Computed values

| Formula | Symmetry | Case | Method | Average DOS within approximately ±0.4 eV of the Fermi level [states/eV per atom] |
|---|---|---|---|---|
| CaPdNi3B | P6/mmm | neutral Pd vacancy, 36-atom cell | DFT (PBEsol) | 0.563 |